First-principles data

With DFT-r2SCAN, we obtain for Sr₃Fe₂O₄F₂ (space group I4/mmm, no. 139) a stiffness matrix element C13 of 51.67 GPa, a stiffness matrix element C33 of 157.9 GPa, a stiffness matrix element C44 of 20.59 GPa, a maximum site-projected spin moment of 3.402 μB, a ν_VRH of 0.320 and a longitudinal sound speed in the polycrystalline material of 5.445 km/s.
With DD-r²SCANH, we obtain for Na₂AuCoO₄ (space group Pm, no. 6) (under 6 GPa) a total magnetic moment per atom of 0.00 μB/atom.
Calculations on Rh (space group Fm-3m) with DFT-PBEsol (remark: doubtful) yield a ν_VRH of 0.255 and a longitudinal sound speed in the polycrystalline material of 6.470 km/s. In experiments on it, the Poisson's ratio is 0.26 (fcc) and the longitudinal speed of sound is 6190 m/s (fcc, 293 K).
Calculations on CoNi₃Al₂ (space group Pmmm, no. 47) (spiral order, spins rotating in 120° steps) with AM05 yield a total magnetic moment per atom of 0.00 μB/atom.
Calculations on MnIrO4 (space group C2/m) with HSE06+D3(BJ) (remark: doubtful) yield a total magnetic moment per atom of 0.33 μB/atom.
With DFT-PBEsol, we obtain for Nb₂Ti₄Mo₃ (space group P3̄m1, no. 164) a near-Fermi-level density of states (DOS, window half-width ≈ 0.2 eV) of 1.503 states/eV per atom.
With DFT-r2SCAN, we obtain for Nb₄RuAlC₂ (space group P6̄m2, no. 187) a near-Fermi-level density of states (DOS, window half-width ≈ 0.2 eV) of 0.453 states/eV per atom.
With PET-OMat-S (machine-learned potential), we obtain for Ti₄InN₂S (space group P6̄m2, no. 187) a ΔEf of -1.36 eV atom⁻¹.